{"formula": "SnCuPF", "sg": "#123", "case": "neutral P monovacancy (V(P)), relative to the pure elements, supercell of 32 atoms", "xc": "DFT (PBE)", "formation energy [eV]": 0.93}
{"formula": "Hf2Ge", "sg": "#140", "case": "neutral O interstitial (O(i)), Hf-rich environment, 24 atoms per supercell", "xc": "DFT (PBEsol)", "remark": "doubtful", "formation energy [eV]": -4.26}
{"formula": "PdNiGe", "sg": "#129", "case": "neutral Ge monovacancy (V(Ge)), relative to the pure elements, supercell of 24 atoms", "xc": "DFT (PBEsol)", "formation energy [eV]": 2.74}
{"formula": "MnFe7N2", "sg": "#123", "case": "neutral N monovacancy (V(N)), relative to the pure elements, supercell of 40 atoms", "xc": "DFT (PBE)", "formation energy [eV]": 1.36}
{"formula": "Ga3BAs4", "sg": "#215", "case": "neutral antisite As on the B sublattice (As(B)), relative to the pure elements, supercell of 32 atoms", "xc": "SevenNet-0 (machine-learned potential)", "formation energy [eV]": 0.32}
{"formula": "ScB7N8", "sg": "#8", "case": "neutral N monovacancy (V(N)) (site 7 of 8), relative to the pure elements, supercell of 48 atoms", "xc": "DFT (PBE)", "remark": "doubtful: it includes the strain energy of another functional's geometry", "formation energy [eV]": 7.95}
{"formula": "GaIn2P2As", "sg": "P3m1", "case": "neutral Ga vacancy, 24-atom cell, from the pure elements", "xc": "DFT (PBEsol)", "remark": "doubtful: it includes the strain energy of another functional's geometry", "formation energy [eV]": 3.19}
{"formula": "ZrTiN2", "sg": "#65", "case": "neutral Ti monovacancy (V(Ti)) (site 2 of 2), relative to the pure elements, supercell of 32 atoms", "xc": "DFT-LDA", "remark": "doubtful: it includes the strain energy of another functional's geometry", "formation energy [eV]": 3.93}
{"formula": "In2GaNAs2", "sg": "P3m1", "case": "neutral In-on-Ga antisite, 24-atom cell, from the pure elements", "xc": "DFT (PBE)", "formation energy [eV]": 0.76}
{"formula": "MgZn2O3", "sg": "Imm2", "case": "neutral O vacancy (site 1 of 3), under +1% of biaxial strain in the (100) plane ({110} on the underlying cubic axes), 30-atom cell, from the pure elements", "xc": "SevenNet-l3i5 (machine-learned potential)", "formation energy [eV]": 3.98}
{"formula": "Ba2ZrTiO6", "sg": "#225", "case": "neutral antisite Ti on the Ba sublattice (Ti(Ba)), relative to the pure elements, supercell of 30 atoms", "xc": "DFT (PBEsol)", "formation energy [eV]": 3.34}
{"formula": "Ti2CN", "sg": "P4/mmm", "case": "neutral C vacancy, 32-atom cell, from the pure elements", "xc": "DFT (PBEsol)", "formation energy [eV]": 0.76}
{"formula": "Ga4SeS3", "sg": "#156", "case": "neutral S monovacancy (V(S)) (site 2 of 3), -2.4% biaxial (0001) strain, 32-atom supercell, elemental reference states", "xc": "PET-OMat-S+D3(BJ) (machine-learned potential)", "formation energy [eV]": 2.92}
{"formula": "Ca3Ag3P2As", "sg": "#143", "case": "neutral Ag interstitial (Ag(i)), relative to the pure elements, supercell of 27 atoms", "xc": "rev-vdW-DF2", "formation energy [eV]": 3.56}
{"formula": "ScAl5N6", "sg": "R3", "case": "neutral Al vacancy (site 2 of 3), 24-atom cell, from the pure elements", "xc": "rev-vdW-DF2", "remark": "doubtful: it includes the strain energy of another functional's geometry", "formation energy [eV]": 9.34}
{"formula": "CdHgSSe", "sg": "#160", "case": "neutral S monovacancy (V(S)), -3% biaxial strain in the (0001) plane of the ordered structure, 28-atom supercell, referenced to the pure elements", "xc": "DFT-LDA", "remark": "doubtful: it includes the strain energy of another functional's geometry", "formation energy [eV]": 2.03}
{"formula": "CuGaSTe", "sg": "#160", "case": "neutral antisite Te on the S sublattice (Te(S)), relative to the pure elements, supercell of 28 atoms", "xc": "SevenNet-0 (machine-learned potential)", "formation energy [eV]": 0.34}
{"formula": "SnPbSi4Ge6", "sg": "#6", "case": "neutral Ge monovacancy (V(Ge)) (site 6 of 6), relative to the pure elements, supercell of 24 atoms", "xc": "SevenNet-l3i5 (machine-learned potential)", "formation energy [eV]": 1.65}
{"formula": "Cu2ScGaO4", "sg": "P-3m1", "case": "neutral Ga vacancy, 32-atom cell, from the pure elements", "xc": "r2SCAN meta-GGA", "formation energy [eV]": 6.90}
{"formula": "Zn2SSe", "sg": "#160", "case": "neutral antisite Se on the S sublattice (Se(S)), relative to the pure elements, supercell of 28 atoms", "xc": "SevenNet-0 (machine-learned potential)", "formation energy [eV]": 0.16}
{"formula": "GeSi5C5Sn", "sg": "#156", "case": "neutral H interstitial (H(i)), relative to the pure elements, supercell of 36 atoms", "xc": "DFT (PBEsol)", "remark": "doubtful: the cells may differ in a second way, such as a distortion that only some of them made, so their differences needn't come from the stated change", "formation energy [eV]": -0.38}
{"formula": "sulvanite Cu3NbS4", "sg": "P-43m", "case": "neutral Nb vacancy, 32-atom cell, from the pure elements", "xc": "DFT (PBEsol)", "formation energy [eV]": 5.84}
{"formula": "TaNbCN", "sg": "#160", "case": "neutral N monovacancy (V(N)), relative to the pure elements, supercell of 28 atoms", "xc": "PET-OMat-S (machine-learned potential)", "formation energy [eV]": 1.36}
{"formula": "Ge7Si", "sg": "#31", "case": "neutral antisite Si on the Ge sublattice (Si(Ge)) (site 5 of 7), Ge-rich environment, 32 atoms per supercell", "xc": "DFT (PBEsol)", "remark": "doubtful: the k-mesh, or the interpolation on it, may be too coarse", "formation energy [eV]": -0.22}